Simulation summary

P substituted for Si at the (101) twin boundary in TiSi$_2$ (C54 structure), 2.49 solutes/nm², a < b < c setting | r2SCAN + Landauer transport (remark: this method missed its lab check on pure metals' clean boundaries; the solute hardly binds there; the solute's site lies off the boundary plane; may not be converged) | RA_doped − RA_clean 0.199 fΩ m² | specific resistance 1.18 fΩ m² | electron reflection coefficient R (mean) 43.2 % | Landauer conductance divided by cross-sectional area 0.3658 ×10¹⁵ S/m²
diffusion of the O vacancy along the (-101) twin boundary in monoclinic HfO2, charge 0 | DFT-r2SCAN (remark: this method missed its lab check; not relaxed in its magnetic state) | [010] migration barrier 2.12 eV | minimum migration barrier over directions, relative to the bulk value -0.15 eV | migration barrier in the easiest direction minus the bulk's, plus the segregation energy -0.32 eV
short-circuited Mo(110)/Pca2_1-Hf$_{0.5}$Zr$_{0.5}$O$_2$(001)/Mo(110) heterostructure, 8 cation planes thick, ordered alloy, bcc Mo strained to fit the film, abrupt single-domain model, polarization counted from cubic fluorite, with Zr in place of all the outermost cations at its top interface | PBEsol on r2SCAN+rVV10 geometries (remark: not checked against measurements; such voltages were far off in lab checks, mostly with the wrong sign) | built-in potential at zero displacement field (top minus bottom electron barrier) 0.39 V
WOCl$_4$ adsorbed on the I-precovered (5.6 nm⁻²), Si-terminated (112) surface of tetragonal WSi$_2$, surface cell area 1.24 nm² | rev-vdW-DF2 (remark: this method missed its lab check on clean surfaces; the surface itself rearranges; the layer rearranges into a higher form than its reference, and a lower one may exist; an adsorbed state may be short-lived; the layer has a lower arrangement that the search missed; may include a further rebuilding of the surface; the clean surface was searched harder than the layer; it binds differently on the clean surface) | change in adsorbate binding energy from the clean surface (positive = weakened, negative = strengthened) 1.61 eV
ZnF$_2$(110) plus one ZnF$_2$ unit, reaction Zn* + 2 F* + Si(CH3)3(OCH3)(g) → ZnF(OCH3)(g) + SiF(CH3)3(g) at the added Zn atom (originally bonded to 5 F), 1.65 nm² surface cell | HSE06-D3(BJ)//r2SCAN+rVV10 (remark: r2SCAN+rVV10 missed its lab check on which materials etch) | overall reaction energy per removed atom 2.01 eV
amorphous In-Zn-O with In:Zn = 5:1, O atom (bonded to 3 In and 1 Zn; 2.69 Å from the defect) at interstitial H (charge -1; as H on metal; nearest metals In at 1.9 Å, In at 2.0 Å, Zn at 2.7 Å, In at 3.2 Å and In at 3.4 Å) | DFT-r2SCAN (remark: such values missed their lab check; a learned potential made the glass; usually not the lowest form at this charge; the sign means little, as η is near 1) | ¹⁷O quadrupolar coupling constant C_Q -1.90 MHz | quadrupole asymmetry parameter η 0.90
adsorbate-free wurtzite-type ZnO(10$\bar{1}$0), C atom (in C2H6N; bonded to 3 H and N; one of 2 alike) of the adsorbed product of the step Zr(NMe2)4 → Zr(NMe2)3* + NMe2*, coverage 0.75 × 10¹⁴ cm⁻² | PBEsol ΔSCF on r2SCAN+rVV10 geometries (remark: not checked against measurements; the product may have lower forms) | C 1s core-level shift (CLS) vs. gas-phase Zr(NMe2)4 C bonded to 3 H and N, mean of 8 alike atoms -0.67 eV
m-ZrO$_2$, (Ti$_{\mathrm{Zr}}$–F$_{\mathrm{i}}$) defect complex, charge -1, atom: Ti with 7 O at 1.86 to 2.56 Å, part of the defect | DFT-r2SCAN | ground-state q$_{Bader}$(Ti) 2.29 e
rutile TiO$_2$ supercell (12 formula units) containing 1 oxygen vacancy and 1 Sr substituting for Ti, configuration: lowest energy found, geometry: stress-free, space group: P1, axes: ideal rutile with a ≤ b, single domain, 0 K, fixed strain | DFT (LDA) (remark: the same calculation in r2SCAN+rVV10 missed its lab check; the rutile cell is probably only metastable; the rutile cell is partly reconstructed; the rutile cell can't hold a distortion that may lower it; the cell is polar, so this may be a frozen ferroelectric's response; undoped rutile TiO2 comes out much too soft) | min. principal dielectric constant (static) 53.0 | intermediate principal static relative permittivity 62.6 | static relative permittivity ε$_r$ (maximum principal value) 70.8
H$_3$PO$_4$ attack on Ga(OH)$_2$(H$_2$O)–OIn(OH)$_2$(H$_2$O) with rupture of the Ga–O bond in aqueous solution (molecular model of indium, gallium, zinc or tin oxides such as IGZO or ITO), 1 M etchant, 3 more waters treated explicitly, bond from the metal to the incoming group forms first | ωB97M-V/SMD//B3LYP-D4 (remark: this method missed its lab check; includes the metal's uptake of water; the metal may hold too few waters; forms with a further bridge, which can be much lower, were left out) | G(reactant complex) − G(separated reactants) at 25 °C -81.6 kJ/mol | ΔG‡(TS1) vs. separated reactants (Ga–O formation + H transfer, 25 °C) -70.0 kJ/mol | Gibbs free energy of the intermediate (bond intact, new non-water ligand on the metal) relative to the separated reactants at 25 °C -96.3 kJ/mol | Gibbs energy of the Ga–O cleavage transition state (TS2) at 25 °C measured from the reactants at infinite separation -50.0 kJ/mol | Gibbs free energy of the product complex relative to the separated reactants at 25 °C -80.0 kJ/mol
TiO$_2$:Zn,W (rutile, 1 Zn_Ti + 1 W_Ti in 16 f.u.), minimum-energy configuration among those tried, full stress relaxation, space group 42 (Fmm2) | r2SCAN+rVV10 (remark: not checked against measurements) | average bond length at the Ti sites 1.952 Å | minimum first-shell bond length R$_{min}$ of Ti 1.843 Å | effective CN of Ti atoms 5.9 | largest titanium shift from the ideal position 0.10 Å | average bond length at the W sites 1.910 Å | minimum first-shell bond length R$_{min}$ of W 1.857 Å
TaN(100) (cubic, clean, distorted), surface Ta atom (bonded to 5 N, and to Cl of the adsorbate; 0.6 Å below the adsorbate-free surface's top heavy atom; one of 4 alike) beside reacted SnCl4 (split into Cl2Sn (on Ta) and 2 × Cl (on Ta)), coverage 0.65 × 10¹⁴ cm⁻² | r2SCAN+rVV10 (remark: the thin slab distorts; the surface is metastable, as it has a lower form; other products may be lower) | smallest bonded Ta–N distance 2.19 Å | longest Ta–N bond 2.28 Å | r(Ta_surf–Cl_ads) 2.48 Å
V_S near the a-Al$_2$O$_3$/1L-MoS$_2$ interface, monolayer MoS$_2$ side of interface 1, 1.5 Å in, site with 3 Mo neighbours | HSE06+D3(BJ) (remark: one site in one model) | M$_{tot}$ (spin) for charge state 0 0.00 μB | d$_{min}$(Mo–Mo) across the vacancy, q = 0 3.07 Å
molybdenum boride (MoB) (I4$_1$/amd) | RPBE (remark: not checked against measurements) | G/A (ballistic) across (001) 0.581 ×10¹⁵ S/m² | G/A (ballistic) across (100) 0.770 ×10¹⁵ S/m² | G/A (ballistic) across (110) 0.749 ×10¹⁵ S/m² | G/A (ballistic) across (101) 0.767 ×10¹⁵ S/m² | G/A (ballistic) across (111) 0.747 ×10¹⁵ S/m² | orientation-averaged ballistic conductance per unit area 0.712 ×10¹⁵ S/m²
hydroxylated α-Al2O3(0001), with 15.3 bridging OH per nm², band of the Al-O stretch of OH bonded to two Al (mixed with the bend of OH bonded to two Al; one mode per cell) at the reacting site after the step O-H* + (O)2HfCl2* → (O)3HfCl* + HCl (earlier: HfCl4 binds at O-H and loses Cl as HCl, then the grafted group loses Cl as HCl to another O-H), 1.4 nm² cell | DFT-PBEsol (remark: not checked against measurements; the product may have lower forms; less sure, as it couples to atoms that were held; rough, from few k-points) | in-plane infrared intensity I$_x$ + I$_y$ per cell 250 km/mol
first TS of Sc-O cleavage (Sc$_2$O$_3$ cluster model Sc(OH)F(H$_2$O)-OSc(OH)$_2$(H$_2$O), etching species F⁻, aqueous), 3 further explicit waters, etchant at 1 mol/L, a path on which the metal first binds the new group; at this point: Sc-F forms | ωB97M-V/SMD//B3LYP-D4 | Wiberg index for the partially formed Sc-F bond 0.12